formula & symmetry & system & functional & remark & result \\
\hline
the gas-phase dissociation AlH(iPr) → Al(iPr) + H & - & - & B2GP-PLYP-D3(BJ)//ωB97X-D3(BJ) & not checked against measurements & bond dissociation energy at 0 K 1.97 eV \\
amorphous InGaZnO4 (a-InGaZnO4) & - & O atom (neighbours In at 2.13 Å (which has 5 O), Ga at 2.17 Å (5 O), In at 2.21 Å (5 O), In at 2.25 Å (6 O); 2.35 Å from the defect) at an O vacancy (charge +2; the missing O was bonded to 3 In and 1 Zn; nearest metals In at 2.2 Å, In at 2.4 Å, Zn at 2.5 Å, In at 2.5 Å and Zn at 3.1 Å), spectrum broadened by 1 eV, photon energies calibrated using the experimental ZnO peak & r2SCAN with a full core hole & such values missed their lab check; a learned potential made the glass & X-ray absorption onset E_onset at the O K edge (0.25 Mb criterion) 531.32 eV; E_centroid (O K-edge XAS, 528–548 eV) 538.13 eV; O K-edge XAS peak position (1st of 2 peaks) 532.4 eV; E_peak (O K-edge XAS, 2nd of 2 peaks) 538.9 eV \\
Si-O bond breaking by NH2O⁻(aq) in SiO2 modeled as a SiF3-OSi(OH)3 cluster & - & with 3 extra explicit water molecules and 1 M etchant, via an associative route & ωB97M-V/C-PCM//B3LYP-D4 & this method missed its lab check & largest free energy barrier at 25 °C measured from the reactants or any preceding on- or off-pathway minimum 55.1 kJ mol⁻¹; lg(k/s⁻¹) per bond from Eyring theory at 25 °C and c(etchant) = 1 mol/L 3.1 \\
the reaction HCN* → CH* + N* on Ir(111) & - & - & rev-vdW-DF2 & - & length of the breaking C-N bond in the transition state 1.71 Å; ν_imag of the transition state (magnitude, slab frozen) 484 cm⁻¹; net QTAIM charge on the adsorbate in the transition state -0.80 e; change in forward activation energy on including zero-point energy -0.06 eV \\
amorphous phase of In-Ga-Zn-O with 1:3:6 cation stoichiometry & - & O atom (bonded to 1 In, 1 Ga and 2 Zn; 2.92 Å from the defect) at an O vacancy holding one H (charge -1; as H on metal; the missing O was bonded to 1 In, 1 Ga and 2 Zn; nearest metals Ga at 1.9 Å, Zn at 2.0 Å, Zn at 2.3 Å, In at 2.9 Å and Zn at 3.5 Å) & LAK on r2SCAN geometries & such values missed their lab check; a learned potential made the glass; it may ionize in a larger cell; metals trap two of the electrons, and in HSE06 such forms are almost never as stable as charge +1 & oxygen-17 quadrupolar coupling C_Q -1.91 MHz \\
bare TiN(100) surface & - & bis(cyclopentadienyl)ruthenium adsorbed on a full inhibitor layer of butanal (bound by butanal → C4H7O* + ½ H2; 5.6 per nm²), lateral cell area: 1.78 nm² & rev-vdW-DF2//r2SCAN+rVV10 & not checked against measurements; its electronic state is in doubt & molecular adsorption energy (negative if bound) -0.49 eV \\
bare Ru(0001) compared with AlN(0001) (0.75 ML NH2 and 0.25 ML NH3 on the top-layer Al sites) & - & initial uptake of tricarbonyl(trimethylenemethane)ruthenium after the inhibitor acetic acid (100 Pa; a layer with a one-molecule gap in each cell wherever it stays), precursor pressure of 10 Pa & transition-state theory on optB88-vdW//r2SCAN+rVV10 (no better than guessing on published processes) & r2SCAN+rVV10 missed its lab check on sticking probabilities; first steps on ideal surfaces, not a film's selectivity; this approach missed its lab check on selectivity; uptake on AlN may be too low; uptake on Ru(0001) is rough & log10 of the relative uptake rate on Ru(0001) versus AlN at 150 °C -8.5; log10 of the relative uptake rate on Ru(0001) versus AlN at 250 °C -7.2; log10 of the relative uptake rate on Ru(0001) versus AlN at 350 °C -6.3 \\
Os & P63/mmc & free-standing 0.69 nm thick (11-20) film, 5 atomic layers, 300 K, current along [0001] & RPBE on rescaled r2SCAN geometries & not checked against measurements & width-normalised Sharvin conductance G_Sh/W 12.3 G₀/nm; area-specific ballistic conductance G_bal/A 1.38 ×10¹⁵ S/m²; ballistic conductance per unit area relative to bulk 0.975; conductivity normalised by its bulk value at the same constant τ 0.483 \\
calcium fluoride & No. 225 & fluorite, sheared on the (111) plane in the [11-2] direction, all other stresses relaxed to zero & DFT (r2SCAN) & past the first instability in r2SCAN & d(Ca–F) of the most stretched bond at shear strain γ = 28% 2.790 Å \\
coherent Os/TaC(100) film-substrate system, with Os strained to the bare substrate & - & - & r2SCAN+rVV10 & this method missed its lab check on wetting & differential formation energy per atom of monolayer 1, unstrained bulk metal reference (wetting if negative) 1.87 eV; ΔE per atom for adding monolayer 2 from unstrained bulk metal 0.51 eV; ΔE per atom for adding monolayer 3 from unstrained bulk metal 0.74 eV; areal energy cost of depositing the first monolayer from the bulk metal (negative if favorable) 3.01 J/m^2; monolayer binding energy per adatom, relative to atoms in vacuum, for the first ML (> 0 if bound) 6.70 eV \\
monoclinic zirconia & - & Fe_Zr center, atoms exchanged with reservoirs of the pure elements & hybrid DFT (HSE06) & a hybrid suits this metal reservoir poorly; not checked against measurements & formation energy (E_F = E_g/2) 6.67 eV; favoured charge state with the Fermi energy at the middle of the band gap -1 e; defect formation energy at the valence band maximum (q = +2) 7.29 eV; defect formation energy at the valence band maximum (q = 0) 8.54 eV; defect formation energy at the valence band maximum (q = -1) 9.30 eV; defect formation energy at the valence band maximum (q = -2) 12.76 eV \\
*WOCl4 + *Si → *WOCl3 + *SiCl on W(110) & - & - & r2SCAN+rVV10//rev-vdW-DF2 & this method puts whole depositions too far uphill & energy change of the surface reaction, each species adsorbed on its own -0.51 eV \\
aluminum antimonide & - & Si_Al center & DD-RSH-CAM & spin-orbit coupling matters here, and is left out; a charge may not be stable; this method missed its lab check & trap level E_t − E_v (0/+) 1.42 eV; trap depth E_c − E_t (0/+) 0.37 eV; trap level E_t − E_v (−/0) 1.55 eV; trap depth E_c − E_t (−/0) 0.24 eV \\
the reaction Zn(C2H5)* + H* → Zn* + C2H6* on Cu(111) & - & - & r2SCAN+rVV10//rev-vdW-DF2 & this method puts whole depositions too far uphill & energy change of the surface reaction, each species adsorbed on its own -0.13 eV \\
the gas-phase dissociation C2F5CN⁻ (much stretched) → CF2CF2CN + F⁻ & - & parent molecule: pentafluoropropionitrile & ωB97M-V//ωB97X-D3(BJ) & not checked against measurements & E_diss at 0 K 2.44 eV \\
W + Tl system (two neutral atoms in free space) & - & lowest electronic state found, unrestricted calculation & scalar-relativistic r2SCAN & - & N↑ − N↓ at 1.1 Å separation 3; N↑ − N↓ at 1.2 Å separation 3; N↑ − N↓ at 1.3 Å separation 3; N↑ − N↓ at 1.4 Å separation 3; N↑ − N↓ at 2 Å separation 5; N↑ − N↓ at 2.4 Å separation 5 \\